Si₂(CN₂)N₂ in #9 / BSE on r2SCAN / X-ray linear dichroism (XLD) at the carbon K edge: 21.50 Mb / energy of the first C K-edge peak below the conduction band minimum (BSE): 4.7 eV
COF₂ in #63 / BSE on r2SCAN / X-ray linear dichroism (XLD) at the carbon K edge: 28.10 Mb / energy of the first C K-edge peak below the conduction band minimum (BSE): 8.9 eV